[r2SCAN ΔSCF on r2SCAN+rVV10 geometries] (101) face of alpha-cristobalite SiO2 carrying 4.9 hydroxyls per square nanometre as single silanols, C atom (in C6H17HfN2O; bonded to 2 H, N and C; one of 2 alike) of the adsorbed product of the step O-Hf(NEtMe)3* + H2O → O-Hf(NEtMe)2(OH)* + HNEtMe (earlier: Hf(NEtMe)4 binds at O-H and loses NEtMe as HNEtMe), adsorbate coverage of 0.61 per nm² (remark: not checked against measurements; the product may have lower forms): C 1s binding energy shift relative to C bonded to 2 H, N and C in gas-phase Hf(NEtMe)4 = -0.25 eV, initial-state part of the C 1s shift (relative to C bonded to 2 H, N and C in gaseous Hf(NEtMe)4) = 0.34 eV, final-state (screening) part of the C 1s shift (relative to C bonded to 2 H, N and C in gaseous Hf(NEtMe)4) = -0.59 eV
[HSE06 ΔSCF on r2SCAN+rVV10 geometries] amorphous Al2O3 with 7.2 OH groups/nm², C atom (bonded to 3 H and C; one of 3 alike) of intact adsorbed AlEt3, adsorbate coverage of 0.90 per nm² (remark: not checked against measurements; one small patch, and a learned potential made the glass; the surface is metastable, as it has a lower form): C 1s XPS chemical shift vs. C bonded to 3 H and one C in gaseous triethylaluminium = -1.34 eV
[RPBE ΔSCF on r2SCAN+rVV10 geometries] clean (100)-oriented TiN surface, C atom (bonded to 3 H and Al; one of 2 alike) of intact adsorbed AlMe2(OiPr), adsorbate coverage of 0.86 per nm² (remark: not checked against measurements; the hole is probably overscreened in this small cell): binding-energy shift of the C 1s photoelectron peak, vacuum-referenced by adding the adsorbate-free surface's work function, relative to C attached to 3 H and one Al in gas-phase Me2AlOiPr = -2.42 eV
[PBEsol ΔSCF on r2SCAN+rVV10 geometries] clean (110)-oriented RuAl surface, C atom (bonded to 3 H and C; one of 3 alike) of intact adsorbed (2,4-dimethylpentadienyl)(ethylcyclopentadienyl)ruthenium, adsorbate coverage of 1.00 per nm² (remark: not checked against measurements; partly dissociated, with a bond stretched by over 18%): core-level C 1s binding-energy shift (relative to C bonded to 3 H and C in gaseous Ru(EtCp)(dmpd), 1.51 Å from its heavy neighbour, after adding the adsorbate-free surface's work function) = -0.55 eV
[HSE06 ΔSCF on r2SCAN geometries] diamond-cubic Ge, C_Ge–P_Ge complex, at the measured lattice, charge -1, atom: C with 3 Ge at 1.94 to 1.95 Å, part of the defect (remark: such values missed their lab check; one k-point can split like atoms by about 0.3 eV): ΔEB(C 1s) relative to C_Ge (q = 0) = -2.03 eV
[PBEsol ΔSCF on r2SCAN+rVV10 geometries] adsorbate-free Co (0001) facet, C atom (in C6H18N3Si; bonded to 3 H and N; one of 6 alike) of reacted SiH(NMe2)3 (split into C6H18N3Si (on Co) and H (on Co)), adsorbate coverage of 1.19 per nm² (remark: not checked against measurements; other products may be lower; the hole is probably overscreened in this small cell; a charge-transfer final state, so the main line may lie higher): EB(C 1s) + Φ(adsorbate-free surface) − EB(C 1s, C bonded to 3 H and N in gas-phase SiH(NMe2)3) = 0.22 eV
[PBEsol ΔSCF on r2SCAN+rVV10 geometries] pristine p(2×2)-reconstructed Si(100) with buckled dimers, C atom (bonded to H and 2 C, and to Si of the surface) of intact adsorbed RuCp2, adsorbate coverage of 0.85 per nm² (remark: not checked against measurements; partly dissociated, with a bond stretched by over 18%): core-level C 1s binding-energy shift (relative to C bonded to H, 2 C and Ru in gaseous RuCp2) = -0.94 eV
[RPBE ΔSCF on r2SCAN+rVV10 geometries] bare Mo(110), C atom (in C8H10O2Ru; bonded to 3 C and Ru; one of 2 alike) of the adsorbed product of the step Ru(dmbd)(CO)3 → Ru(dmbd)(CO)2* + CO* (dmbd = 2,3-dimethylbutadiene), coverage 0.89 per nm² (remark: not checked against measurements; the product may have lower forms; a charge-transfer final state, so the main line may lie higher): core-level C 1s binding-energy shift (relative to C bonded to 3 C and Ru in gaseous Ru(dmbd)(CO)3, after adding the adsorbate-free surface's work function) = -1.79 eV